DFT results

Calculations on a hafnium atom occupying a zirconium lattice site (14-fold site) in Zr3AlN (space group Cmcm, #63) (5.56% Hf) with HSE yield a density of electronic states g(E) within roughly 0.4 eV on either side of the Fermi level of 0.418 states/eV per atom.
Calculations on the (10-10) facet of SrSn2Se3 (space group P-3m1, #164) (7.4 Å film) with GW (G0W0 from r2SCAN) yield a calculated bandgap energy of 1.54 eV.
With LDA, we obtain for ordered W0.5Mo0.5Ge2 (space group P4/mmm, #123) a density of electronic states g(E) within roughly 0.2 eV on either side of the Fermi level of 0.275 states/eV per atom.
Calculations on MnVSn2Se8 (space group P-1, #2) with r²SCAN (remark: not the ground state; doubtful: it includes the strain energy of another functional's geometry) yield an excess enthalpy over a mechanical mixture of C2/m MnSnSe4 and C2/m VSnSe4 of 4.140 meV per atom.